DFT results

According to r2SCAN+rVV10, MoCl5 adsorbed on a full inhibitor layer of methanethiol (bound by MeSH → CH3S* + ½ H2; 8.1 per nm²), less one molecule per cell, on bare W(110) surface (1.48 nm² periodic slab model) (remark: not checked against measurements; the adsorbed precursor is ionized, so this holds only at about one per cell; the reference layer relaxed to a lower form) has an energy of molecular adsorption, with negative values meaning bound of -2.66 eV.
At the transition-state theory on ωB97M-V//r2SCAN+rVV10 level, AsH3 adsorbed on amorphous Si3N4 with surface densities of 4.3 NH2 and 4.3 NH per nm² (1.16 nm² supercell, gas pressure 10 Pa) (remark: not checked against measurements; one patch of a glass that a learned potential made; the slab has a lower form) shows a log10 θeq of the intact molecule at 250 °C, neglecting reactions of -7.6.
At the HSE06 level, Sn replacing Li in LiNbO3-type LiTaO3 (remark: this charge state isn't settled) shows a shortest Sn–O bond length, q = +3 of 2.01 Å, a distance of the Sn atom from the lattice site, charge +3 of 0.08 Å, a shortest Sn–O bond length, q = +1 of 2.26 Å and a distance of the Sn atom from the lattice site, charge +1 of 0.31 Å.
At the rev-vdW-DF2 level, CH3NC(CH2)N(ads) on RuAl(100) with Al termination (remark: this method missed its lab check) shows a formation energy taking CH4(g), NH3(g) and H2(g) as reference states of 1.91 eV.
According to r2SCAN, an O atom (of a hydroxyl; neighbours Ga at 1.91 Å (which has 4 O), Zn at 2.06 Å (3 O), Zn at 2.46 Å (5 O); H at 0.983 Å; 0.98 Å from the defect) at interstitial H (charge -1; as a hydroxyl; nearest metals Ga at 2.4 Å, Zn at 2.5 Å, Zn at 2.6 Å, Ga at 2.8 Å and Ga at 3.0 Å) in In-Ga-Zn oxide (amorphous, 1:1:4 metal atomic ratio) (remark: such values missed their lab check; a learned potential made the glass; it may ionize in a larger cell; metals trap two of the electrons, and in HSE06 such forms are almost never as stable as charge +1) has a C_Q (e²qQ/h) of ¹⁷O of -5.37 MHz and an asymmetry ηQ of the quadrupole coupling tensor of 0.46.
At the RPBE level, Ni-vacancy-assisted migration of Ni-site Mo in MnP-type NiSi (path: the lowest for long-range travel along one line) (remark: a rival form or path lies close; not checked against measurements) shows a pressure derivative of the migration barrier, dE_m/dP of 9.9 Å^3, a slope of migration energy vs. tensile biaxial strain in the (001) plane of 1 meV/% and a slope of the hopping barrier versus tensile strain for uniaxial loading along [100] of 26 meV/%.
According to r2SCAN on r2SCAN+rVV10 geometries, a C atom (in C4H10AlO; bonded to 3 H and Al) of reacted AlMe2(OiPr) (split into C4H10AlO (on Ru) and CH3 (on Ru)) on bare Ru(0001) (coverage 0.99 per nm²) (remark: other products may be lower) has a Bader atomic charge q(C) in the electronic ground state of -0.73 e, an atoms-in-molecules (AIM) charge on C with the core vacancy present and its charge counted of -1.36 e and a Bader electrons gained by the adsorbate upon core-hole creation (overestimates the charge transfer) of 0.64.
At the LDA level, rutile TiO2 with 1 Si for Ti in 16 formula units (stress-free, space group Fmmm) (remark: not checked against measurements) shows a calculated band gap Eg of 1.75 eV.
According to r2SCAN, ruthenium interstitial in amorphous Si4O5N2 (charge state +2, averaged over the lowest-energy site in each cell) (remark: this method missed its lab check; a learned potential made the glass) has a first-neighbour distance of the Ru atom of 2.01 Å.
At the harmonic transition-state theory on rev-vdW-DF2 level, cyclo[C(CH2CH3)CH2CH2CH2CH2]* → cyclo[C(CH2CH3)CH2CH2CH2CH]* + H* on Al/Co-terminated CoAl(110) (remark: this method missed its lab check on barriers; no saddle, as the path falls straight to the products) shows a log10 of the forward rate coefficient in s⁻¹ at 200 °C of 13.0, a log10 of the forward rate coefficient in s⁻¹ at 300 °C of 13.1, a log10 of the forward rate coefficient in s⁻¹ at 400 °C of 13.1 and a 300 °C reverse rate constant per site at unit coverages, log10(k/s⁻¹) of 3.5.
According to PBEsol + Kubo-Greenwood, random vacancies on the Al sublattice of LiAl (Fd-3m) (6.2 defects per 100 lattice sites, i.e. 12% of the Al sublattice, static lattice, directionally averaged) (remark: not checked against measurements; many defects may have changed form on relaxing) has an electrical resistivity in the T → 0 limit of 116 μΩ cm and a concentration-normalised residual resistivity of the defects of 19 μΩ cm per % of sites.
At the r2SCAN+rVV10//rev-vdW-DF2 level, Al/Ni-terminated NiAl(110): Al(Me-amd)Cl2* -> AlCl2* + Me-amd* (Me-amd: N,N'-dimethylacetamidinate) (remark: the same calculation in rev-vdW-DF2 missed its lab check; the top lies below the separated reactants or products) shows a reaction barrier measured from the adsorbed reactant of 0.28 eV and an apparent activation energy relative to the gas-phase reactant of -1.37 eV.
At the transition-state theory on CCSD(T)//PBE0-D3(BJ) level, the gas-phase reaction TaF5 + H2S → TaF4(SH) + HF (remark: not checked against measurements; the saddle lies below the separated products; the barrier from the reactants' complex may be much higher) shows a log10(k_obs/s⁻¹) under pseudo-first-order conditions, 100 Pa co-reactant, 200 °C of -2.1, a log10(k_obs/s⁻¹) under pseudo-first-order conditions, 100 Pa co-reactant, 300 °C of -1.3 and a log10(k_obs/s⁻¹) under pseudo-first-order conditions, 100 Pa co-reactant, 400 °C of -0.6.
According to ωB97X-D3(BJ), the homogeneous gas reaction in which SiH(CH3)3 and Al(CH3)3 swap ligands to yield Si(CH3)4 and AlH(CH3)2 has a bond length r(Si–H) (reactant 1, reacting bond) of 1.49 Å, a MBO of the reacting Si–H bond in reactant 1 of 0.94, a Hirshfeld charge of Si in the first reactant of 0.36 e, a separation between the Al and C atoms of the second reactant's reacting bond of 1.96 Å, a MBO of the reacting Al–C bond in reactant 2 of 1.05 and a charge on the aluminum centre in the second reactant by Hirshfeld partitioning of 0.59 e.
According to DD-PBE0 on r2SCAN geometries, Ga interstitial in hydrogenated amorphous silicon (a-Si:H, 10 at.% H) (EF = Eg/2 above the VBM) (remark: not checked against measurements; a learned potential made the glass; the cell was lower at charge 0, which isn't counted) has a stable charge state q of 1 e.
According to ωB97X-D3(BJ), the reactant complex of the gas-phase protolysis MoOCl4 + (CH3)3CNH2 → MoO((CH3)3CNH)Cl3 + HCl (singlet spin state) has a H-Cl internuclear distance for the bond formed in going from reactants to products of 2.77 Å and a Mayer bond order of the new H–Cl bond made by the reaction of 0.00.
At the r2SCAN-D4/SMD//B3LYP-D4 level, Ga–As bond cleavage in Ga(OH)2(H2O)-AsH2 (a cluster model of GaAs) by OH⁻ in aqueous solution (with 3 extra water molecules treated explicitly, 1 mol L⁻¹ etchant, via hydrolysis) (remark: this method missed its lab check; the change with temperature is unreliable; the metal has fewer neighbors than in many solids, so may react far more easily than its film; the metal may hold too few waters; ωB97M-V's barriers on metals are below measured ones) shows a log10 of the per-bond transition state theory rate in s⁻¹ at 80 °C in 1 M etchant of 0.9.
At the LAK on r2SCAN geometries level, an O atom (bonded to 3 In; to 4 In without the defect; 3.24 Å from the defect) at an O vacancy holding two H (charge +2; as one H on metal and a hydroxyl; the missing O was bonded to 3 In and 1 Ga; nearest metals In at 2.2 Å, In at 2.2 Å, In at 2.3 Å, Ga at 2.4 Å and In at 3.1 Å) in In-Ga-Zn oxide (amorphous, 4:1:1 metal atomic ratio) (remark: such values missed their lab check; a learned potential made the glass) shows a C_Q (e²qQ/h) of ¹⁷O of 3.44 MHz.
According to ωB97M-V/SMD//B3LYP-D4, TS2 (GaCl2(H2O)-PH2 + HCl, Ga–P cleavage, GaP cluster model, aq.) (3 further explicit waters, etchant at 1 mol/L, its parts already together, a path on which the metal first binds the new group; at this point: Ga-Cl forms) has a Wiberg bond index (WBI) for the Ga-P bond to the departing group of 0.69, an IAO net charge q(Ga) of the central atom of 0.80 e, a partial charge on the leaving phosphorus from intrinsic atomic orbital analysis of 0.34 e and a Wiberg bond index (WBI) for the incipient Ga–Cl bond of 0.31.
According to dielectric-dependent range-separated hybrid r2SCAN, a vacancy of Mo in free-standing monolayer 2H-MoS2 (remark: such values missed their lab check) has a (+/0) charge transition level above the VBM of 0.34 eV, a (+/0) charge transition level below the CBM of 2.41 eV, an absolute (+1/0) transition level (vacuum level = 0) of -6.31 eV, a (0/−) charge transition level above the VBM of 1.50 eV, a (0/−) charge transition level below the CBM of 1.26 eV and an absolute (0/-1) transition level (vacuum level = 0) of -5.16 eV.
At the PBEsol level, a single Ru adatom on Cu(100) with 0.25 ML Cr substituted into the top layer (remark: a lower site may have been missed; functionals disagree on its spin; the added element's arrangement is assumed) shows a nearest-neighbor Cr distance at the lowest-energy site of 2.00 Å, an elevation above the unadsorbed surface's outermost atom at the energetically lowest site of 1.34 Å, an atoms-in-molecules (AIM) charge at the lowest-energy site of -0.23 e and an abs(μ_spin) on the adatom (Hirshfeld, lowest site) of 0.31 Bohr magnetons.
According to HISS, self-trapped holes (a peroxide at charge +2) in amorphous Ga-Zn oxide (Ga:Zn = 5:1) (on atoms within a few Å of an O site at the top of the valence band, originally bonded to Ga at 1.83 Å, Ga at 1.84 Å, Zn at 2.01 Å, Fermi level at the conduction band minimum, against the perfect film) (remark: a learned potential made the glass; not checked against measurements, and a related check on crystals missed; a single hole may be bound too weakly; one site in one model; a lower form of another sort isn't counted) has a charged-state formation energy (q = +1) of 4.29 eV.
At the LDA level, wurtzite ZnO with Li on 4.17% of the cation sites and In on 4.17% of the cation sites (stress-free, one quasi-random Zn44Li2In2O48 cell) (remark: not checked against measurements) shows a longitudinal bulk acoustic wave velocity along the c axis, open circuit of 6.37 km/s.
According to LDA, polar orthorhombic (Pca21) Hf0.5Zr0.5O2 with Ca on 3.12% of the cation sites and compensating vacancies on 1.56% of the O sites (stress-free, one quasi-random Zr16Hf15CaO63 cell) (remark: not checked against measurements) has a lattice constant a of 5.199 Å, a unit-cell edge b of 5.001 Å and a c of 5.035 Å.